DFT (PBEsol) run on CsTaSb2O8 [C2/m] (remark: doubtful) finished: hole mass (harmonic mean over directions) = 2.370 m_e
TPSS run on LiS [P6_3/mmc], +4.5% (0001) biaxial strain, out-of-plane dimension fixed finished: theoretical smallest direct gap = 1.622 eV
HSE06 hybrid DFT run on Sn2NbZr2Se10 [P3m1] finished: density of states within about 0.4 eV of the Fermi level = 0.144 states/eV per atom
DFT (PBEsol) run on Bi6In3SbAs2 [C2/m] finished: density of states within about 0.4 eV of the Fermi level = 0.532 states/eV per atom
MVS run on TlTeS [P21/c] (remark: doubtful: so small a gap may close between the k-points) finished: median energy of the optical transitions = 3.357 eV
PET-OMAD-S (machine-learned potential) run on Ag2BaSiSe2Te2 [Fmm2] finished: volume = 28.0 Å³ per atom
HSE06 hybrid DFT run on LaGe [Cmcm] finished: bulk modulus = 69 GPa
SevenNet-0 (machine-learned potential) run on GaNiRu2Hf4 [R-3m] finished: lowest optical phonon at the zone centre (negative if imaginary) = 35.75 cm⁻¹